monoclinic ZrO2 [P21/c], C on O's site next to interstitial H, charge 0, spin 1/2, on the O site with 3 Zr at a mean 2.09 Å, about C1 symmetry, nucleus: Zr with 6 O at 2.10 to 2.24 Å, 1 C at 2.21 Å and 1 H at 2.25 Å, 2.21 Å from the atom with the most spin
functional: r2SCAN on HSE06 geometries
remark: this charge is never the stable one; the sign means little, as η is near 1
quadrupolar coupling constant of ⁹¹Zr: 18.4 MHz

ordered Hf0.5Zr0.5O2 [Pc], Cu_{Hf}, polar orthorhombic phase, Hf and Zr in alternate (001) planes, charge -1, spin 1, about C1 symmetry, nucleus: Zr with 7 O at 2.04 to 2.28 Å, 3.5 Å from the atom with the most spin
functional: PBEsol on HSE06 geometries
remark: not checked against measurements
quadrupolar coupling constant of ⁹¹Zr: -20.9 MHz